Simulation summary

formula & symmetry & case & method & lattice thermal conductivity in its best direction at 300 K by the Boltzmann equation in r2SCAN [W/(m K)] & mean lattice thermal conductivity with one isotope of each element at 300 K by the Boltzmann equation in r2SCAN [W/(m K)] & share of the heat-carrying phonons' scattering that is by four-phonon collisions at 300 K by the Boltzmann equation in r2SCAN [%] & free path beyond which half of the heat is carried at 300 K by the Boltzmann equation in r2SCAN [nm] & lattice thermal conductivity along a at 300 K by the Boltzmann equation in r2SCAN [W/(m K)] & lattice thermal conductivity along b at 300 K by the Boltzmann equation in r2SCAN [W/(m K)] \\
\hline
Al1 O4 Sb1 & Cmmm & temperature: 300, grain: 20 & DFT-r2SCAN & 58.71 & 45.36 & 3.0 & 72.2 & 47.51 & 28.44 \\